Task: estimate the r²SCAN+D3(BJ) result for ZrSn2S2Se4 [C2/m] (at 1 GPa).
Answer: volume 24.4 Å^3/atom

Q: What does GGA-PBEsol give for weberite-type La3TaO7 [Cmcm] (-3% uniaxial strain along [010])?
A: The total (electronic + ionic) dielectric constant is 40.8.

In experiments on SrO (Fm-3m), the smallest direct gap is 5.79 eV (NaCl structure, 2 K, at X).
Task: estimate the r²SCAN+D3(BJ) result for rock-salt SrO [Fm-3m].
Answer: calculated smallest direct gap 3.927 eV

Task: estimate the rVV10 result for Pt5Se6Te4 [P3m1] (+0.75% uniaxial strain along [11-20]) (remark: without LO-TO splitting).
Answer: top zone-centre optical mode 188 cm-1

Task: estimate the HSE12s result for ZrPdAuSn [F-43m].
Answer: elastic constant C44 59.43 GPa and Hill-averaged Poisson ratio 0.429

Task: estimate the rVV10 result for As4Se2S [R-3m] (at 1.5 GPa) (remark: without LO-TO splitting).
Answer: top zone-centre optical mode 265 cm-1

Q: What does PET-OMAD-S+D3(BJ) (machine-learned potential) give for In3GaSe4 [R3m] (remark: without LO-TO splitting)?
A: The top zone-centre optical mode is 260 cm-1.

Q: What does SevenNet-l3i5+D3(BJ) (machine-learned potential) give for Ba2CaB2SeS5 [Cm]?
A: The polycrystalline shear wave velocity is 2.072 km s⁻¹ and the θD from elastic constants is 239.8 K.